Ca3AuIn3Ge2(10-10) slab (No. 189), film thickness 12.7 Å; r²SCAN+SOC; electron work function 3.19 eV
Rh5Cu(110) slab (No. 12), film thickness 10.2 Å; vdW-DF-C09; electron work function 4.59 eV
Ag, (311) slab, ~10 Å thick, outermost Ag replaced by Pt; DFT-HSE06; electron work function 5.33 eV
FeCo4Ge(110) slab (No. 12), film thickness 12.6 Å; HISS (remark: doubtful); electron work function 4.10 eV